Computed values

LaThN2I [P21/m] (at 3 GPa) was studied in HSE06, where its minimum optical phonon frequency ω$_{min}$ at the Γ point (imaginary modes negative) equals 43.20 1/cm.
Within PBEsol, O$_{2}$Ti-B (+0.5% uniaxial strain along [010]) is found to have a minimum optical phonon frequency ω$_{min}$ at the Γ point (imaginary modes negative) of 115.0 1/cm, an average electronic part of the relative permittivity of 6.082 and a long-wavelength index of refraction (isotropic average) of 2.466. Experimentally, unstrained O2Ti (anatase, I41/amd) has a refractive index of 2.55 (visible). Experimentally, unstrained O2Ti (rutile, P42/mnm) has an electronic permittivity of 7.37 (weighted mean over directions).
LiRuF6 [P312] (+2.4% biaxial strain in the (0001) plane) was studied in SevenNet-l3i5+D3(BJ) (machine-learned potential), where its minimum optical phonon frequency ω$_{min}$ at the Γ point (imaginary modes negative) equals 108.2 1/cm.
Within HSE06, tetragonal Al$_{3}$NbRh$_{2}$ [P4/mmm] is found to have a minimum optical phonon frequency ω$_{min}$ at the Γ point (imaginary modes negative) of 116.8 1/cm.
Within HSE06, ZnCrF6 [R-3] is found to have a minimum optical phonon frequency ω$_{min}$ at the Γ point (imaginary modes negative) of 90.68 1/cm.
Fe2Pt [Cmmm] was studied in PBEsol, where its minimum optical phonon frequency ω$_{min}$ at the Γ point (imaginary modes negative) equals 100.1 1/cm.
orthorhombic MoTi$_{3}$ [Amm2] was studied in PBEsol, where its minimum optical phonon frequency ω$_{min}$ at the Γ point (imaginary modes negative) equals 84.62 1/cm.
Within AM05, cubic InMgScY [F$\bar{4}$3m] is found to have a minimum optical phonon frequency ω$_{min}$ at the Γ point (imaginary modes negative) of 141.2 1/cm.